First-principles data

* hcp metallic silver(0001) slab (P6$_{3}$/mmc), 7.1 Å thick: WC+SOC calculated band gap 0.00 eV [experiment: bulk Ag (phase not stated): band gap 0 eV (a metal, no gap)]
* PtCu3 (Pm-3m), (111) surface, 10.8 Å film: WC calculated band gap 0.00 eV [experiment: bulk PtCu3 (ordered L1_2, Pm-3m): band gap 0 eV (metallic, no gap)]
* InAgCl4 (C2/m, #12), atomically thin sheet, 1-layer-thick film: HSE06 hybrid DFT calculated band gap 3.51 eV
* Sc2InN3 (Immm), (001) surface, 14.4 Å film: DFT-LDA calculated band gap 0.28 eV
* zinc-blende cadmium(II) telluride (F-43m): r2SCAN meta-GGA calculated band gap 1.10 eV [experiment: band gap 1.44 eV (β, 300 K)]
* copper indium selenide(11-20) slab (R3m), 8.2 Å thick: r2SCAN meta-GGA calculated band gap 0.53 eV [experiment: bulk CuInSe2 (chalcopyrite, I-42d): band gap 1.04 eV (300 K)]
* 9R-zinc monosulfide(11-20) slab, 7.6 Å thick: HSE06 hybrid DFT calculated band gap 3.92 eV [experiment: bulk ZnS (phase not stated): band gap 3.7 eV (0 K)]
* Cs5Sr2BiSb2 (I4mm): DFT (PBE) calculated band gap 0.15 eV
* Al$_{8}$AsP$_{3}$Sb$_{4}$ (R3m): rSCAN calculated band gap 0.71 eV
* NaAgCo2O4 (C2/m), (010) surface, 5.7 Å film: r2SCAN meta-GGA calculated band gap 0.69 eV
* LiAgTa$_{2}$O$_{6}$ (R32): HSE06 hybrid DFT calculated band gap 3.43 eV
* MgAg3, (111) film, about 7 Å thick, with Cd for the outermost Mg: DFT-LDA calculated band gap 0.00 eV